Calculated properties

KBrF4 (I4/mcm); HSE06@PBE; theoretical min. direct gap: 5.040 eV
GaAs, +1.5% uniaxial deformation along [001]; GW (G₀W₀@PBEsol); theoretical min. direct gap: 1.100 eV; vs observed: unstrained GaAs (cubic, F-43m): band gap 1.4 eV (298 K)